Simulation summary

Formula; Space group; System; Functional; Remark; Surface energy σ [J m-2]; measured
CaNiN; P42/mmc; (102) surface, no spin; DFT (r2SCAN); -; 1.54; -
Cs2HfTe3O12; No. 166; (10-11) slab; DFT (r2SCAN); -; 1.10; -
LaMnSi2; Cmcm; (061) surface; DFT (r2SCAN); -; 1.03; -
BeGeAs2; No. 122; (116) slab; r2SCAN+rVV10; -; 1.15; -
BaMg5Sn2; No. 71; (010) slab; DFT (r2SCAN); -; 0.57; -
Mn4FeGa3; No. 162; (2-1-12) slab; DFT (r2SCAN); -; 1.53; -
Y4AlN3; No. 194; (21-30) slab; DFT (r2SCAN); -; 1.43; -
Hf3ZrO8; P2; (10-1) surface; DFT (r2SCAN); -; 1.80; -
TiCuGeAs; P4/nmm; (111) surface; DFT (r2SCAN); -; 1.20; -
Fe10AlB3; No. 225; (111) slab; DFT (r2SCAN); -; 2.35; -
Hf2TiN2; No. 71; (001) slab; DFT (r2SCAN); -; 1.62; -
Nb2CP; No. 194; (10-10) slab; DFT (r2SCAN); -; 1.91; -
La3MgBi5; No. 193; (10-10) slab; r2SCAN+rVV10; -; 0.64; -
Ba2Ir3O9; I23; (110) surface; DFT (r2SCAN); -; 1.07; -
PrRu2Si2; No. 139; (001) slab; DFT (r2SCAN); -; 1.47; -
Y3Cu4Si4; No. 71; (001) slab; DFT (r2SCAN); -; 1.67; -
ZnAlSbTe; R3m; (01-15) surface; DFT (r2SCAN); may be polar; 0.67; -
Cu; Im-3m; (310) surface; DFT (r2SCAN); -; 1.79; Cu (Fm-3m): mean surface energy = 1.67 J/m²
Ni2GaO2(BO3); No. 55; (001) slab; r2SCAN+U; -; 1.23; -
La2MgNi16; No. 160; (01-11) slab; DFT (r2SCAN); -; 1.87; -
HfCuGe2; No. 129; (001) slab; DFT (r2SCAN); -; 1.78; -
iron trigallide (FeGa3); No. 136; (111) slab, NSP calculation; DFT (r2SCAN); may be polar; 1.40; -
TiMo3; No. 71; (103) slab; DFT (r2SCAN); -; 3.06; -
lead sesquioxide (Pb2O3); No. 14; (10-2) slab; DFT (r2SCAN); -; 0.48; -
SrGaGe; No. 194; (0001) slab; DFT (r2SCAN); -; 0.86; -
HfTaC2; No. 166; (10-14) slab; DFT (r2SCAN); -; 1.75; -
Cd4OS3; No. 215; (331) slab; DFT (r2SCAN); may be polar; 0.59; -
PrPd2As2; I4/mmm; (104) surface; DFT (r2SCAN); -; 0.77; -
InB3O6; C2; (11-1) surface; DFT (r2SCAN); -; 0.81; -
Lu5Ga3; No. 193; (10-12) slab; DFT (r2SCAN); -; 1.19; -
TbCr2Si2C; No. 123; (001) slab; DFT (r2SCAN); -; 1.75; -
triiron aluminide (Fe3Al); No. 225; (331) slab; DFT (r2SCAN); -; 2.29; -